First-principles data

r²SCAN + SOC run on SrTeS3 (Pnma) finished: valence spin splitting = 0.00 meV, valence spin splitting coefficient α = 0.00 eV Å, conduction spin splitting = 0.00 meV, conduction spin splitting coefficient α = 0.00 eV Å
r²SCAN + SOC run on C7H4N2F2 (P-1, #2) finished: valence spin splitting = 0.00 meV, valence spin splitting coefficient α = 0.00 eV Å, conduction spin splitting = 0.00 meV, conduction spin splitting coefficient α = 0.00 eV Å
r²SCAN + SOC run on KAuSe2 (P4/mbm) finished: valence spin splitting = 0.00 meV, valence spin splitting coefficient α = 0.00 eV Å, conduction spin splitting = 0.00 meV, conduction spin splitting coefficient α = 0.00 eV Å
r²SCAN + SOC run on S5I2O18 (C2/c, #15) finished: valence spin splitting = 0.00 meV, valence spin splitting coefficient α = 0.00 eV Å, conduction spin splitting = 0.00 meV, conduction spin splitting coefficient α = 0.00 eV Å
r²SCAN + SOC run on BiGaAlSe4 (P4/nnc, #126) finished: valence spin splitting = 0.00 meV, valence spin splitting coefficient α = 0.00 eV Å, conduction spin splitting = 0.00 meV, conduction spin splitting coefficient α = 0.00 eV Å
r²SCAN + SOC run on InAlF6 (P-31c, #163) finished: valence spin splitting = 0.00 meV, valence spin splitting coefficient α = 0.00 eV Å, conduction spin splitting = 0.00 meV, conduction spin splitting coefficient α = 0.00 eV Å
r²SCAN + SOC run on C12H8Ag3N3O7 (P-1, #2) finished: valence spin splitting = 0.00 meV, valence spin splitting coefficient α = 0.00 eV Å, conduction spin splitting = 0.00 meV, conduction spin splitting coefficient α = 0.00 eV Å
r²SCAN + SOC run on Li3AlGeO5 (Pna21, #33) finished: valence spin splitting = 0.00 meV, conduction spin splitting = 0.00 meV
r²SCAN + SOC run on TlMoO2F3 (Imma, #74) finished: valence spin splitting = 0.00 meV, valence spin splitting coefficient α = 0.00 eV Å, conduction spin splitting = 0.00 meV, conduction spin splitting coefficient α = 0.00 eV Å
r²SCAN + SOC run on KMgInCl6 (P-31c, #163) finished: valence spin splitting = 0.00 meV, valence spin splitting coefficient α = 0.00 eV Å, conduction spin splitting = 0.00 meV, conduction spin splitting coefficient α = 0.00 eV Å
r²SCAN + SOC run on Bi4V2O11 (Cm, #8) finished: valence spin splitting = 19 meV, valence spin splitting coefficient α = 0.26 eV Å, conduction spin splitting = 280 meV
r²SCAN + SOC run on Cs3Sb2I9 (P-3m1, #164) finished: valence spin splitting = 0.00 meV, valence spin splitting coefficient α = 0.00 eV Å, conduction spin splitting = 0.00 meV, conduction spin splitting coefficient α = 0.00 eV Å
r²SCAN + SOC run on CsNa2Cl3 (Immm) finished: valence spin splitting = 0.00 meV, valence spin splitting coefficient α = 0.00 eV Å, conduction spin splitting = 0.00 meV, conduction spin splitting coefficient α = 0.00 eV Å
r²SCAN + SOC run on Ca2SeI2 (R-3m, #166) finished: valence spin splitting = 0.00 meV, valence spin splitting coefficient α = 0.00 eV Å, conduction spin splitting = 0.00 meV, conduction spin splitting coefficient α = 0.00 eV Å
r²SCAN + SOC run on CaFe2O4-type SrY2O4 finished: valence spin splitting = 0.00 meV, valence spin splitting coefficient α = 0.00 eV Å, conduction spin splitting = 0.00 meV, conduction spin splitting coefficient α = 0.00 eV Å
r²SCAN + SOC run on C4H12N2O13Sr2 (P-1, #2) finished: valence spin splitting = 0.00 meV, valence spin splitting coefficient α = 0.00 eV Å, conduction spin splitting = 0.00 meV, conduction spin splitting coefficient α = 0.00 eV Å
r²SCAN + SOC run on SrInPaO5 (C2/c, #15) finished: valence spin splitting = 0.00 meV, valence spin splitting coefficient α = 0.00 eV Å, conduction spin splitting = 0.00 meV, conduction spin splitting coefficient α = 0.00 eV Å
r²SCAN + SOC run on Rb2Al2P2O (C2/m) finished: valence spin splitting = 0.00 meV, valence spin splitting coefficient α = 0.00 eV Å, conduction spin splitting = 0.00 meV, conduction spin splitting coefficient α = 0.00 eV Å
r²SCAN + SOC run on CsCuCdS2 (Cmme) finished: valence spin splitting = 0.00 meV, valence spin splitting coefficient α = 0.00 eV Å, conduction spin splitting = 0.00 meV, conduction spin splitting coefficient α = 0.00 eV Å
r²SCAN + SOC run on Cs5NaAs2 (P63/mmc, #194) finished: valence spin splitting = 0.00 meV, valence spin splitting coefficient α = 0.00 eV Å, conduction spin splitting = 0.00 meV, conduction spin splitting coefficient α = 0.00 eV Å
r²SCAN + SOC run on C7H2Br2FN (P21/c, #14) finished: valence spin splitting = 0.00 meV, valence spin splitting coefficient α = 0.00 eV Å, conduction spin splitting = 0.00 meV, conduction spin splitting coefficient α = 0.00 eV Å
r²SCAN + SOC run on K2SrHfTe4 (P2/m, #10) finished: valence spin splitting = 0.00 meV, valence spin splitting coefficient α = 0.00 eV Å, conduction spin splitting = 0.00 meV, conduction spin splitting coefficient α = 0.00 eV Å
r²SCAN + SOC run on Sb2O5 (Cmmm, #65) finished: valence spin splitting = 0.00 meV, valence spin splitting coefficient α = 0.00 eV Å, conduction spin splitting = 0.00 meV, conduction spin splitting coefficient α = 0.00 eV Å
r²SCAN + SOC run on LiCdInF6 (P42nm) finished: valence spin splitting = 0.00 meV, conduction spin splitting = 0.00 meV